First-principles data

| formula | space group | theory | remark | energy of mixing from La2Cr2CSi2 and Lu2Cr2CSi2 in the I4/mmm structure [meV/atom] |
|---|---|---|---|---|
| La3LuCr4C2Si4 | Amm2, #38 | OFR2 | doubtful: it includes the strain energy of another functional's geometry | 14.86 |